{"compound": "trigonal Ru₃AgNi₂", "space_group": "P3m1", "method": "PET-OMat-S (machine-learned potential)", "remark": "without LO-TO splitting", "highest Γ-point phonon frequency [cm-1]": 274}
{"compound": "tetragonal Cd₄SnSe₅", "space_group": "I4/mmm", "system": "under uniaxial strain of +2% in the [110] direction, other dimensions fixed", "method": "PBEsol", "near-Fermi-level density of states (DOS, window half-width ≈ 0.2 eV) [states/eV per atom]": 0.184, "elastic strain energy [meV/atom]": 2.930, "σ (uniaxial, tension positive) [GPa]": 2.068}
{"compound": "hexagonal Mo₂SnC", "space_group": "P-6m2", "method": "SCAN", "enthalpy of formation [eV per atom]": 0.24}
{"compound": "cubic LiAlC", "space_group": "F-43m", "method": "WC", "K0 [GPa]": 132}
{"compound": "tetragonal InSc₃Ag₂", "space_group": "P4/mmm", "method": "LDA", "near-Fermi-level density of states (DOS, window half-width ≈ 0.2 eV) [states/eV per atom]": 0.881}
{"compound": "tetragonal SrPdGa₃", "space_group": "I4mm", "system": "constrained to the SrPdAl₃ lattice", "method": "r2SCAN", "ρ × λ parallel to the c axis [10⁻¹⁶ Ω m²]": 16.24}
{"compound": "monoclinic MgPbBeSnTe₄", "space_group": "P2/m", "method": "PET-MAD-S 1.6 (machine-learned potential)", "enthalpy of formation [eV per atom]": -0.37}
{"compound": "triclinic P₈SeS₃", "space_group": "P1", "method": "r2SCAN+D3(BJ)", "average bond length from S to its 2 closest atoms [Å]": 2.155}
{"compound": "orthorhombic Au₄Al", "space_group": "Cmmm", "method": "r2SCAN", "lattice parameter along the a axis [Å]": 4.291, "lattice parameter b [Å]": 9.855, "cell parameter along the c axis [Å]": 4.279, "crystallographic density Dx [g/cm^3]": 14.96, "average nearest-neighbor distance ⟨dNN⟩ [Å]": 2.585, "lab value": "Au4Al (cubic): density 16.38 g/cm³ (X-ray density from lattice constant)"}
{"compound": "trigonal TlAlMo₂O₈ (thallium aluminum molybdate)", "space_group": "P-3m1", "method": "LDA", "calculated Eg (direct) [eV]": 3.927}
{"compound": "tetragonal Y₂ZnAl", "space_group": "P4/mmm", "method": "optB88-vdW", "cell volume per atom [Å3/atom]": 23.0}
{"compound": "monoclinic SrY₂F₈", "space_group": "C2/m", "system": "-1% [001] uniaxial strain", "method": "r2SCAN", "largest Sr–ligand distance in the first coordination shell [Å]": 2.835, "average Poisson strain [%]": 0.212}
{"compound": "tetragonal Hf₂SiAs₃", "space_group": "P-4m2", "method": "SevenNet-0 (machine-learned potential)", "cell volume per atom [Å3/atom]": 18.4}
{"compound": "tetragonal Er₂SbO₂", "space_group": "I4/mmm", "method": "MS1", "net spin moment [Bohr magnetons per atom]": 1.18}
{"compound": "orthorhombic HfZr₂ScGa₄Sb₄", "space_group": "Imm2", "method": "HSE06", "calculated band gap [eV]": 0.00}
{"compound": "trigonal Ca₅MgTe₆", "space_group": "P31m", "method": "r2SCAN", "crystallographic density Dx [g/cm^3]": 3.544, "average nearest-neighbor distance ⟨dNN⟩ [Å]": 3.003, "lattice parameter along the a axis [Å]": 9.196, "cell parameter along the c axis [Å]": 6.336, "average bond length from Mg to its 4 closest atoms [Å]": 2.894, "average bond length from Ca to its 4 closest atoms [Å]": 3.121}